Calculated properties

We ran DFT (PBEsol) on ScP2S4I (P4/mmm) and found that its density of states N(E) averaged over approximately EF ± 0.2 eV is 0.281 states/eV per atom.

We ran DFT (r2SCAN) on Sr (Im-3m) (+0.8% biaxial strain in the (001) plane) and found that its density of states N(E) averaged over approximately EF ± 0.2 eV is 1.208 states/eV per atom.